Q: What does HSE06 hybrid DFT give for CuBe2AlSe4 (copper beryllium aluminum selenide) (No. 121)?
A: The magnetic moment is 0.00 μB/atom.

Q: What does r2SCAN meta-GGA give for SrAg2SiS4 (No. 121)?
A: The magnetic moment is 0.00 μB/atom.

Q: What does r2SCAN meta-GGA give for Zr3TiAs2 (zirconium titanium arsenide) (No. 31) (remark: the magnetic order is undecided)?
A: The magnetic moment is 0.00 μB/atom.

Task: estimate the PBE+U result for NaFe2OF5 (Imm2).
Answer: magnetic moment 0.00 μB/atom

Q: What does r2SCAN+U give for VCu4PCl6 (No. 216)?
A: The magnetic moment is 0.00 μB/atom.

Q: What does HSE06+D3 give for KPd3O6 (potassium palladium oxide) (No. 12)?
A: The magnetic moment is 0.00 μB/atom.

Q: What does DFT (PBE) give for TmPdGa2 intermetallic (No. 63) (remark: 4f moments left out)?
A: The magnetic moment is 0.00 μB/atom.

Task: estimate the r2SCAN meta-GGA result for LaMgCu2 intermetallic (No. 194).
Answer: magnetic moment 0.00 μB/atom

Q: What does r2SCANh give for K2Te (Fm-3m)?
A: The magnetic moment is 0.00 μB/atom.

Q: What does r2SCAN meta-GGA give for CaMo2O4 (calcium molybdenum oxide) (No. 119)?
A: The magnetic moment is 0.00 μB/atom.

Task: estimate the PBE+U result for Mn7O8 (Fm-3m).
Answer: magnetic moment 0.20 μB/atom

Q: What does r2SCAN meta-GGA give for BaSi2B2O8 (No. 147)?
A: The magnetic moment is 0.00 μB/atom.

Q: What does vdW-DF-cx give for CaCl2 (calcium chloride) (No. 225)?
A: The magnetic moment is 0.00 μB/atom.

Q: What does r2SCAN+U+rVV10 give for Ba3V2O7 (barium vanadium oxide) (No. 139)?
A: The magnetic moment is 0.00 μB/atom.

Task: estimate the r2SCAN+U result for CoBaSi2O6 (No. 15) (remark: the magnetic order is undecided).
Answer: magnetic moment 0.00 μB/atom

Q: What does r2SCAN meta-GGA give for Li4CuCl5 (lithium copper chloride) (No. 11)?
A: The magnetic moment is 0.00 μB/atom.

Q: What does r2SCAN+rVV10 give for LiBa2HF6 (No. 38)?
A: The magnetic moment is 0.00 μB/atom.

Q: What does DFT (PBE) give for Cs3NaSe (cesium sodium selenide) (No. 221)?
A: The magnetic moment is 0.00 μB/atom.

Task: estimate the r2SCAN+rVV10 result for SrMgBi2 intermetallic (No. 139).
Answer: magnetic moment 0.00 μB/atom

Task: estimate the r2SCAN+rVV10 result for Mg2O3H3Cl (No. 31).
Answer: magnetic moment 0.00 μB/atom

Q: What does r2SCAN+rVV10 give for Tl2Pt3S4 (thallium platinum sulfide) (No. 166)?
A: The magnetic moment is 0.00 μB/atom.

Task: estimate the rev-vdW-DF2 result for SnH4 (tin hydride) (No. 227).
Answer: magnetic moment 0.00 μB/atom

Task: estimate the DFT (PBE) result for Pu2RuAg intermetallic (No. 123).
Answer: magnetic moment 1.09 μB/atom

Task: estimate the DFT (PBE) result for LiSbO2 (No. 7).
Answer: magnetic moment 0.00 μB/atom